First-principles data

DD-r²SCAN run on monoclinic ZrO2 (P21/c), interstitial N, net spin 0 μB at charge +1 and 1 μB at charge 0, in a metastable form at charge +1 (remark: one charge is never the lowest (negative U)) finished: donor level (+1/0) above Ev = 2.67 eV, donor level (+1/0) below Ec = 3.34 eV
r²SCAN with HSE06 band edges run on Aurivillius-phase Bi₂O₉SrTa₂ (Cmc2₁, #36), B-for-O substitution (BO), on the 8b site with 1 Ta neighbours at a mean 1.89 Å (remark: a charge may not be stable; an unsure finite-size correction; the host's gap is unsure) finished: transition level (+5/-3) above Ev = 3.55 eV, transition level (+5/-3) below Ec = 0.22 eV
r²SCAN with HSE06 band edges run on luzonite Ga₀.₇₅Al₀.₂₅As, Au-for-Al substitution (AuAl), an ordered alloy (remark: spin-orbit coupling matters here, and is left out; less sure for a partly filled d or f shell) finished: double acceptor level (-1/-2) above Ev = 0.87 eV, double acceptor level (-1/-2) below Ec = 0.81 eV
r²SCAN+rVV10 on r²SCAN geometries run on Co interstitial in a-TeO₂, mean over cells' lowest sites (remark: not checked against measurements; a learned potential made the glass; charge or spin leaves the guest in some cells) finished: acceptor level (0/-1) above Ev = 2.40 eV
DD-RSH-CAM run on ordered In₀.₂₅Al₀.₇₅P (P4̄3m, #215), Ir-for-In substitution (IrIn), an ordered alloy (remark: spin-orbit coupling matters here, and is left out; less sure for a partly filled d or f shell) finished: double donor level (+2/+1) above Ev = 0.41 eV, double donor level (+2/+1) below Ec = 2.14 eV, donor level (+1/0) above Ev = 1.03 eV, donor level (+1/0) below Ec = 1.52 eV, acceptor level (0/-1) above Ev = 1.44 eV, acceptor level (0/-1) below Ec = 1.11 eV
r²SCAN+rVV10 + SOC run on Si replacing one Sn atom in isolated 1L puckered SnS (remark: the same atoms are lower as another defect; such values missed their lab check) finished: double donor level (+2/+1) above Ev = -0.20 eV, double donor level (+2/+1) below Ec = 1.99 eV, ε(+2/+1) vs. vacuum = -5.17 eV, donor level (+1/0) above Ev = 0.40 eV, donor level (+1/0) below Ec = 1.39 eV, ε(+1/0) vs. vacuum = -4.56 eV
hybrid DFT (HSE06) run on wurtzite AlN (P63mc), Li on Al's site next to Mg on Al's site, in its lowest form at each charge (remark: the spin is unsure; its two charges lie on unlike sites or axes; not checked against measurements) finished: acceptor level (0/-1) above Ev = 0.92 eV, dε(0/-1)/dP, referenced to the VBM = -1 meV/GPa, pressure derivative of the (0/-1) level depth below the conduction-band minimum = 44 meV/GPa
hybrid DFT (HSE06) run on Al7BN8 (Cm), Li on B's site, an ordered alloy (remark: the host's gap may be too narrow) finished: transition level (+4/0) above Ev = 0.36 eV, transition level (+4/0) below Ec = 4.68 eV, acceptor level (0/-1) above Ev = 0.66 eV, acceptor level (0/-1) below Ec = 4.38 eV, double acceptor level (-1/-2) above Ev = 1.35 eV, double acceptor level (-1/-2) below Ec = 3.69 eV